Computed values

## an O vacancy with added NH near the interface of orthorhombic HfO2(100) on amorphous SiO2, 0.3 Å into the orthorhombic HfO2 from interface 1
TASK results
remark: one site in one model; shallow levels aren't counted; the passivant doesn't stay bonded at the defect; includes a wider rearrangement of the stack; its depth differs with its charge
stable charge state with the Fermi level at the VBM of orthorhombic HfO2: 3 e
most stable charge state for EF at the conduction band minimum of orthorhombic HfO2: 0.00 e